First-principles data

the cubic CsAu (110)/rhombohedral Ba3V2O8 (01-15) interface was studied in r²SCAN+rVV10, where its work of separation equals 0.507 J/m², its shortest interatomic distance across the interface equals 2.81 angstrom and its interfacial dipole equals -0.979 eV.